Calculated properties

When CsRbCl2 (space group P4/mmm) is calculated with GW (G0W0@PBE), the calculated Eg is 7.60 eV.

We ran HSE06 on Al5GaP6 (space group P31m) (biaxial ε∥ = -0.8%, (0001) plane) and found that its calculated Eg is 2.44 eV.

When AlNi (space group R-3m) (biaxial ε∥ = +3%, (0001) plane) is calculated with PBE, the calculated Eg is 0.00 eV. As measured, unstrained AlNi (CsCl structure, Pm-3m) has a band gap of 0 eV (metallic, no gap).

We ran HSE06@PBE on InGaPAs (space group R3m) (biaxial ε∥ = -1%, (0001) plane) and found that its calculated Eg is 0.84 eV.

When Sc2InGaO6 (space group P-6m2) is calculated with MS2, the calculated Eg is 2.46 eV.

When SnGeO4 (space group Cmmm) (+2.4% uniaxial strain along [010], other dimensions held) is calculated with GW (G0W0@PBE), the calculated Eg is 2.44 eV.

When Al2O3 (space group R3m) is calculated with GW (G0W0@PBE), the calculated Eg is 6.36 eV. Measurements on Al2O3 (hR10, R-3c) find a band gap of 8.7 eV (ceramic, >99% purity).

We ran HSE06 on SnGeSi4 (space group P3m1) and found that its calculated Eg is 0.71 eV.